crystal	symmetry	case	functional	remark	result
Fe2Al	-	(0001) slab, about 10 Å thick ({111} on the underlying cubic axes), with Co for the outermost Fe	PBEsol+DMFT	-	maximum dynamically screened moment of a d shell in the paramagnetic state 1.579 μB; largest unscreened (instantaneous) d-shell local moment 2.198 μB
NiAs-type SnCu	-	titanium-on-tin substitution, 1 in 16	PBEsol+DMFT	-	maximum dynamically screened moment of a d shell in the paramagnetic state 0.688 μB; largest unscreened (instantaneous) d-shell local moment 1.748 μB
MoMnInC	P-3m1	vanadium-on-manganese substitution, 1 in 8	PBEsol+DMFT	-	maximum dynamically screened moment of a d shell in the paramagnetic state 2.333 μB; largest unscreened (instantaneous) d-shell local moment 2.854 μB
VMo2NbS8	Cm	neutral molybdenum vacancy defect (site 2 of 2), 24-atom cell	PBEsol+DMFT	-	maximum dynamically screened moment of a d shell in the paramagnetic state 0.312 μB; largest unscreened (instantaneous) d-shell local moment 1.811 μB
Ti2HgCl4	P-1	selenium-on-chlorine substitution (site 2 of 2), 1 in 16	PBEsol+DMFT	-	maximum dynamically screened moment of a d shell in the paramagnetic state 0.415 μB; largest unscreened (instantaneous) d-shell local moment 1.618 μB
Mn2CrGeN(1 0 0)	I4/mcm	7.8 Å film	PBEsol+DMFT	-	maximum dynamically screened moment of a d shell in the paramagnetic state 3.253 μB; largest unscreened (instantaneous) d-shell local moment 3.467 μB
Ta3V3Si2	R32	-	PBEsol+DMFT	-	maximum dynamically screened moment of a d shell in the paramagnetic state 0.366 μB; largest unscreened (instantaneous) d-shell local moment 1.873 μB; QP mass enhancement 1.236
inverse Heusler Fe2CoAl(1 1 0)	-	6.0 Å film	PBEsol+DMFT	-	maximum dynamically screened moment of a d shell in the paramagnetic state 2.335 μB; largest unscreened (instantaneous) d-shell local moment 2.632 μB
K2VBr6(1 1 0)	C2/m	11.7 Å film	PBEsol+DMFT	-	maximum dynamically screened moment of a d shell in the paramagnetic state 1.125 μB; largest unscreened (instantaneous) d-shell local moment 1.743 μB
TiCr2	Fd-3m	tantalum-on-titanium substitution, 1 in 8	PBEsol+DMFT	-	maximum dynamically screened moment of a d shell in the paramagnetic state 0.121 μB; largest unscreened (instantaneous) d-shell local moment 1.989 μB
MnPdS2(11-20)	R-3m	7.8 Å film	PBEsol+DMFT	-	maximum dynamically screened moment of a d shell in the paramagnetic state 3.928 μB; largest unscreened (instantaneous) d-shell local moment 4.047 μB
VPd3	Pm-3m	lead-on-vanadium substitution, 25% Pb	PBEsol+DMFT	not the ground state	maximum dynamically screened moment of a d shell in the paramagnetic state 1.665 μB; largest unscreened (instantaneous) d-shell local moment 2.400 μB
MnSnSb2O8(0 1 0)	Cmmm	10.2 Å film	PBEsol+DMFT	not the ground state	maximum dynamically screened moment of a d shell in the paramagnetic state 4.824 μB; largest unscreened (instantaneous) d-shell local moment 4.841 μB
MnFe3Co2Si2	P-4m2	-	PBEsol+DMFT	-	maximum dynamically screened moment of a d shell in the paramagnetic state 3.017 μB; largest unscreened (instantaneous) d-shell local moment 3.284 μB
TaRuO4	I4_1md	-	PBEsol+DMFT	-	maximum dynamically screened moment of a d shell in the paramagnetic state 0.806 μB; largest unscreened (instantaneous) d-shell local moment 1.440 μB
Li2TiTeO6	R3	-	PBEsol+DMFT	-	maximum dynamically screened moment of a d shell in the paramagnetic state 0.000 μB; largest unscreened (instantaneous) d-shell local moment 1.165 μB